First-principles data

Calculations on BaAl₂S₄ (space group I422, #97) with G0W0+BSE yield a refractive index n at 589 nm with electron-hole interaction of 2.156.
Calculations on ZnSiN₂ (space group I-42d, #122) with HSE06+BSE yield a refractive index n at 589 nm with electron-hole interaction of 2.316. Experimentally, ZnSiN2 (Pna21) has a refractive index of 2.179 (film, at 676.4 nm, in the basal plane, TE min guided mode, assumed to be n_x).
Calculations on HfGeSi₂O₈ (space group Immm, #71) with HSE06+BSE yield a refractive index n at 589 nm with electron-hole interaction of 1.954.
With HSE06+BSE, we obtain for NaZnSeH (space group R-3m, #166) a refractive index n at 589 nm with electron-hole interaction of 2.514.
With G0W0+BSE, we obtain for tetragonal SiS₂ (space group I-42d, #122) a refractive index n at 589 nm with electron-hole interaction of 2.396.
Calculations on LuSbO₄ (space group Cmmm, #65) with HSE06+BSE yield a refractive index n at 589 nm with electron-hole interaction of 2.087.
With HSE06+BSE, we obtain for RbLiZnO₂ (space group P3m1, #156) a refractive index n at 589 nm with electron-hole interaction of 2.028.
Calculations on HfSnO4 (space group P21/c) with HSE06+BSE yield a refractive index n at 589 nm with electron-hole interaction of 2.060.
With HSE06+BSE, we obtain for Sr2SiF8 (space group C2/m) (+2% uniaxial strain along [001]) a refractive index n at 589 nm with electron-hole interaction of 1.495.
With HSE06+BSE, we obtain for double perovskite Ba₂YSbO₆ a refractive index n at 589 nm with electron-hole interaction of 2.079.
With HSE06+BSE, we obtain for BaInBO3F2 (space group P63/m) a refractive index n at 589 nm with electron-hole interaction of 1.823.
Calculations on ordered Mg₀.₅Hg₀.₅S (space group R-3m, #166) with HSE06+BSE yield a refractive index n at 589 nm with electron-hole interaction of 2.706.
With HSE06+BSE, we obtain for GaAl₂BN₄ (space group I-4, #82) a refractive index n at 589 nm with electron-hole interaction of 2.292.
Calculations on Ba₂HFI₂ (space group P-4m2, #115) with HSE06+BSE yield a refractive index n at 589 nm with electron-hole interaction of 2.244.
With HSE06+BSE, we obtain for ordered MgSe₀.₅Te₀.₅ (space group I-42d, #122) (+1.2% biaxial strain parallel to (001)) a refractive index n at 589 nm with electron-hole interaction of 2.579.
With HSE06+BSE, we obtain for Sr₂TlTaO₆ (space group C2/m, #12) a refractive index n at 589 nm with electron-hole interaction of 2.290.
Calculations on ZrO2 (space group P42/nmc) with HSE06+BSE yield a refractive index n at 589 nm with electron-hole interaction of 2.335. Measurements on ZrO2 (tetragonal, P42/nmc) find a refractive index of 2.05 (film, visible region, approximate).
With G0W0+BSE, we obtain for rhombohedral LaAlO3 (space group R-3c) a refractive index n at 589 nm with electron-hole interaction of 2.117. When LaAlO3 (R-3c) is measured, the refractive index is 2 (single crystal, at 611 nm).
With HSE06+BSE, we obtain for Ga4AlBN6 (space group R3) (-2% uniaxial strain along [0001]) a refractive index n at 589 nm with electron-hole interaction of 2.297.
With HSE06+BSE, we obtain for MgZnGeO₄ (space group Imma, #74) a refractive index n at 589 nm with electron-hole interaction of 1.911.
With G0W0+BSE, we obtain for Sr₂CaO₃ (space group P-3m1, #164) (-0.5% biaxial strain parallel to (0001)) a refractive index n at 589 nm with electron-hole interaction of 1.959.
With HSE06+BSE, we obtain for ordered Ga₀.₇₅Al₀.₂₅N (space group R3m, #160) a refractive index n at 589 nm with electron-hole interaction of 2.351.
Calculations on ordered Ga₀.₅Al₀.₅BN₂ (space group Cm, #8) with HSE06+BSE yield a refractive index n at 589 nm with electron-hole interaction of 2.299.
Calculations on BeZn2S3 (space group Imm2) (at 3 GPa) with HSE06+BSE yield a refractive index n at 589 nm with electron-hole interaction of 2.606.
Calculations on ilmenite-type ZnGeO₃ (space group R-3, #148) with HSE06+BSE yield a refractive index n at 589 nm with electron-hole interaction of 2.009.
With HSE06+BSE, we obtain for GeFBr (space group Pmn21) a refractive index n at 589 nm with electron-hole interaction of 2.396.
Calculations on CdAlSiN₃ (space group P2₁, #4) with HSE06+BSE yield a refractive index n at 589 nm with electron-hole interaction of 2.287.
Calculations on BaO₂ (space group C2/m, #12) (in the SrO₂ lattice) with HSE06+BSE yield a refractive index n at 589 nm with electron-hole interaction of 1.964. In the lab, unstrained BaO2 (I4/mmm) shows a refractive index of 1.85 (at 589 nm, greatest principal value).
Calculations on zincblende Si₀.₅Ge₀.₅ (space group F-43m, #216) (at 6 GPa) with HSE06+BSE yield a refractive index n at 589 nm with electron-hole interaction of 4.346.
Calculations on chalcopyrite BeSiN₂ (at 10 GPa) with HSE06+BSE yield a refractive index n at 589 nm with electron-hole interaction of 2.152.
Calculations on Ca₂MgSe₃ (space group P-3m1, #164) (in the Ca₂MgS₃ lattice) with HSE06+BSE yield a refractive index n at 589 nm with electron-hole interaction of 2.650.
With HSE06+BSE, we obtain for ordered Ga₀.₅Al₀.₅N (space group P3m1, #156) a refractive index n at 589 nm with electron-hole interaction of 2.329.